{"formula": "cubic HgEu", "sg": "Pm-3m, No. 221", "case": "Pnma symmetry before optimization", "xc": "PET-OMat-S (machine-learned potential)", "E_f [eV per atom]": -0.58}
{"formula": "orthorhombic Hg6Cd2Sr", "sg": "Immm, No. 71", "xc": "PBEsol", "E_f [eV per atom]": -0.20}